1. NbCsF6 [No. 148]: GGA-PBEsol wavenumber of the lowest-lying optical phonon at the Brillouin zone centre (negative if imaginary) 37.28 cm^-1, mean electronic dielectric constant ε∞ 2.229, orientationally averaged refractive index in the long-wavelength limit 1.493, optical birefringence (extraordinary minus ordinary) 0.022
2. Al3NPSb [No. 156]: PET-MAD-S 1.6 (machine-learned potential) wavenumber of the lowest-lying optical phonon at the Brillouin zone centre (negative if imaginary) 67.76 cm^-1
3. ZrSe2 [P-3m1], -1.5% uniaxial strain along [11-20]: GFN1-xTB (tight binding) (remark: doubtful: it relaxed to a cell whose proportions differ from the given one's by over 8%) wavenumber of the lowest-lying optical phonon at the Brillouin zone centre (negative if imaginary) 127.4 cm^-1
4. NbPb2ScO6 [No. 25]: GGA-PBEsol wavenumber of the lowest-lying optical phonon at the Brillouin zone centre (negative if imaginary) -105.5 cm^-1, mean electronic dielectric constant ε∞ 6.559, orientationally averaged refractive index in the long-wavelength limit 2.561
5. MoNbTi2O8 [No. 6]: PET-OMat-S (machine-learned potential) wavenumber of the lowest-lying optical phonon at the Brillouin zone centre (negative if imaginary) -106.3 cm^-1
6. glaserite-type K1.5Na0.5CrO4, +1% uniaxial deformation along [0001]: GGA-PBEsol wavenumber of the lowest-lying optical phonon at the Brillouin zone centre (negative if imaginary) 16.50 cm^-1, mean electronic dielectric constant ε∞ 2.840, orientationally averaged refractive index in the long-wavelength limit 1.685, optical birefringence (extraordinary minus ordinary) 0.009; vs expt.: unstrained K1.5Na0.5CrO4 (hexagonal, P-3m1): refractive index 1.7361 (at 589 nm, along c)
7. GeSe, sheet, -3% biaxial strain in its plane: RPBE (remark: doubtful: it relaxed to a cell whose proportions differ from the given one's by over 8%) wavenumber of the lowest-lying optical phonon at the Brillouin zone centre (negative if imaginary) 49.64 cm^-1
8. Ce3Ga [Pm-3m], at 2 GPa: DFT-LDA wavenumber of the lowest-lying optical phonon at the Brillouin zone centre (negative if imaginary) 42.41 cm^-1
9. LuAlGa2O6 [Cm]: MACE-MPA-0 (machine-learned potential) (remark: doubtful) wavenumber of the lowest-lying optical phonon at the Brillouin zone centre (negative if imaginary) 89.46 cm^-1
10. Bi4PO4I [No. 12]: SevenNet-0 (machine-learned potential) wavenumber of the lowest-lying optical phonon at the Brillouin zone centre (negative if imaginary) -43.82 cm^-1
11. ordered Ga0.5Al0.5P [No. 115]: DFT-LDA wavenumber of the lowest-lying optical phonon at the Brillouin zone centre (negative if imaginary) 117.7 cm^-1
12. ordered CaAl0.25Ga0.75SiH [No. 156]: MACE-MPA-0 (machine-learned potential) wavenumber of the lowest-lying optical phonon at the Brillouin zone centre (negative if imaginary) 84.63 cm^-1
13. NbSe2, free-standing 2D crystal, biaxially strained in plane by +2.4%: GGA-PBEsol wavenumber of the lowest-lying optical phonon at the Brillouin zone centre (negative if imaginary) 124.5 cm^-1
14. matlockite-type YOCl, +3% equibiaxial strain in (001), other strain components zero: GGA-PBEsol wavenumber of the lowest-lying optical phonon at the Brillouin zone centre (negative if imaginary) 60.10 cm^-1, mean electronic dielectric constant ε∞ 4.341, orientationally averaged refractive index in the long-wavelength limit 2.084, optical birefringence (extraordinary minus ordinary) -0.072
15. Al4Ru8Nb3Ti [No. 166]: PET-OMat-S (machine-learned potential) wavenumber of the lowest-lying optical phonon at the Brillouin zone centre (negative if imaginary) 75.88 cm^-1
16. ZrNCl, sheet: SevenNet-0 (machine-learned potential) wavenumber of the lowest-lying optical phonon at the Brillouin zone centre (negative if imaginary) 99.85 cm^-1
17. TiSiC2 [No. 156], +3% equibiaxial strain in (0001), other strain components zero: GGA-PBEsol wavenumber of the lowest-lying optical phonon at the Brillouin zone centre (negative if imaginary) 113.2 cm^-1, mean electronic dielectric constant ε∞ 12.79, orientationally averaged refractive index in the long-wavelength limit 3.577
18. Zr2LaNaO6 [No. 8]: MACE-MPA-0 (machine-learned potential) wavenumber of the lowest-lying optical phonon at the Brillouin zone centre (negative if imaginary) -27.42 cm^-1
19. YGaN2 [P-4m2]: GGA-PBEsol wavenumber of the lowest-lying optical phonon at the Brillouin zone centre (negative if imaginary) 161.3 cm^-1, mean electronic dielectric constant ε∞ 7.203, orientationally averaged refractive index in the long-wavelength limit 2.684
20. pyrargyrite (Ag3SbS3) [No. 161], at 0.5 GPa: GGA-PBE wavenumber of the lowest-lying optical phonon at the Brillouin zone centre (negative if imaginary) 15.76 cm^-1, mean electronic dielectric constant ε∞ 9.011, orientationally averaged refractive index in the long-wavelength limit 3.002; vs expt.: Ag3SbS3 (pyrargyrite, R3c) at ambient pressure: refractive index 3.1 (at 589 nm)
21. SnCdO3 [No. 155]: MACE-MPA-0 (machine-learned potential) wavenumber of the lowest-lying optical phonon at the Brillouin zone centre (negative if imaginary) 75.11 cm^-1
22. PbScAsI2 [No. 187]: rVV10 wavenumber of the lowest-lying optical phonon at the Brillouin zone centre (negative if imaginary) -69.21 cm^-1
23. SnO2 [No. 141], in the TiO2 lattice: GGA-PBE wavenumber of the lowest-lying optical phonon at the Brillouin zone centre (negative if imaginary) 94.84 cm^-1
24. ordered InAs0.625Sb0.375 [No. 25], Pmm2 configuration, 54% heteroatomic pairs: PET-OMat-S (machine-learned potential) wavenumber of the lowest-lying optical phonon at the Brillouin zone centre (negative if imaginary) 31.76 cm^-1